Cr₄O₂SeS (space group Pm)
functional: r2SCAN
electron mass (at 14° from a): 0.80 m_e
electron mass (along b): 2.6 m_e
electron mass (at 14° from the normal to the ab plane): 2.7 m_e

Y8P4Se3S (space group R-3m)
functional: r2SCAN
states at the Fermi level per eV per atom of its element (Y 4d): 0.58
states at the Fermi level per eV per atom of its element (P 3p): 0.072
states at the Fermi level per eV per atom of its element (Se 4p): 0.084
states at the Fermi level per eV per atom of its element (S 3p): 0.074

Li₃InRh₂O₆ (space group C2/m)
functional: r2SCAN with spin–orbit coupling
valence spin splitting: 0.00 meV
valence spin splitting coefficient α: 0.00 eV Å
conduction spin splitting: 0.00 meV
conduction spin splitting coefficient α: 0.00 eV Å

C₄H₁₈B₁₂ (space group C2/c)
functional: HSE06
calculated least direct gap: 5.12 eV
calculated band gap with spin-orbit coupling: 5.05 eV

Ca₂Rh₅Ga₄ (space group Fmmm)
functional: r2SCAN
energy of formation: -0.68 eV per atom

In₂Ga₄Sn (space group Cmmm)
functional: r2SCAN
unscreened plasma energy of free electrons: 8.74 eV
least unscreened plasma energy over polarisations: 7.50 eV
lowest plasmon: 12.59 eV
plasmonic quality −ε1/ε2 at 633 nm: 2.3
sunlight absorbed by an opaque piece: 10 %
daylight through a 10 nm film: 10 %

Sr₈Mn₃N₉ (space group P2₁/c)
functional: r2SCAN
electrons per atom (filled shells, Mn 3d): 5.3
band centre from the valence band top (filled shells, Mn 3d): -3.23 eV
electrons per atom (filled shells, N 2p): 4.4
band centre from the valence band top (filled shells, N 2p): -3.30 eV

Cs₂SnI₄ (space group I4/mmm)
functional: r2SCAN+rVV10
calculated least direct gap with spin-orbit coupling: 0.72 eV

Nb3S4 (space group C2/m)
functional: r2SCAN
volume: 18.0 Å³ per atom

Sc₄NiGa (space group P2₁/m)
functional: r2SCAN
unscreened plasma energy of free electrons: 1.98 eV
least unscreened plasma energy over polarisations: 1.83 eV
lowest plasmon: 13.26 eV
plasmonic quality −ε1/ε2 at 633 nm: 0.02
sunlight absorbed by an opaque piece: 46 %
daylight through a 10 nm film: 30 %

SrLa₂Rh (space group P6₃/mmc)
functional: r2SCAN
energy of formation: -0.44 eV per atom

Na2SnGeBr6 (space group R3)
functional: r2SCAN with spin–orbit coupling
valence spin splitting: 12 meV
valence spin splitting coefficient α: 0.28 eV Å
conduction spin splitting: 41 meV
conduction spin splitting coefficient α: 0.50 eV Å

Sr2AlGe (space group Amm2)
functional: r2SCAN
quadrupole coupling size (Ge): 10.2 MHz
highest NQR line (Ge): 1.59 MHz

Ba3SnO (space group Imma)
functional: r2SCAN+rVV10
elastic constant (C11): 81.2 GPa
elastic constant (C12): 23.9 GPa
elastic constant (C13): 22.5 GPa
elastic constant (C22): 77.3 GPa
elastic constant (C23): 25.9 GPa
elastic constant (C33): 77.5 GPa

AgIn₂Ga₂ (space group Ibam)
functional: r2SCAN
interband ε2 (0.5 eV): 121
interband ε2 (0.75 eV): 81
interband ε2 (1 eV): 58
interband ε2 (1.25 eV): 45
interband ε2 (1.5 eV): 36
interband ε2 (2 eV): 22

Y₅Co₂Pt (space group I4/mcm)
functional: r2SCAN
calculated band gap: 0.00 eV

Hf₃TiAs₂P₂ (space group P3m1)
functional: r2SCAN
mean Bader basin volume (Hf): 13.5 Å³
mean Bader basin volume (Ti): 10.2 Å³
mean Bader basin volume (As): 24.9 Å³
mean Bader basin volume (P): 22.2 Å³

CuPaSn₂S₅ (space group Cmc2₁)
functional: r2SCAN+rVV10
hole density of states mass: 0.75 m_e
effective density of valence states at 300 K: 1.6e+19 per cm³
distance to the next valence band: 0.23 eV

SrYCuTeSe₂ (space group Cmcm)
functional: r2SCAN+rVV10
electron density of states mass: 0.87 m_e
effective density of conduction states at 300 K: 2e+19 per cm³
distance to the next conduction band: 0.33 eV
hole mass: 0.54 m_e
hole density of states mass: 1.0 m_e
effective density of valence states at 300 K: 2.6e+19 per cm³

C₁₀H₂₀O₂ (space group P2₁)
functional: r2SCAN+rVV10
energy above hull: 76 meV/atom
cohesive energy: 4.33 eV/atom
density: 1.19 g/cm³

Sc₂SbP (space group P6₃/mmc)
functional: r2SCAN
electrons per atom (filled shells, P 3p): 4.1
band centre from the Fermi level (filled shells, P 3p): -3.04 eV

Fr₂RbCuF₆ (space group Fm3̄m)
functional: r2SCAN
volume: 19.5 Å³ per atom

La₂ZrN₂Se₂ (space group I4/mmm)
functional: r2SCAN
electron mass (in the ab plane): 0.23 m_e

SrPd₃AgIn (space group P6̄m2)
functional: r2SCAN
energy of formation: -0.53 eV per atom